DFT results

Formula & Space group & Theory & Energy above hull [meV/atom] & Cohesive energy [eV/atom] & Density [g/cm³] \\
\hline
Na$_2$Al(CO$_3$)(PO$_4$) & P2$_1$/m & r2SCAN meta-GGA & 8 & 5.44 & 2.65 \\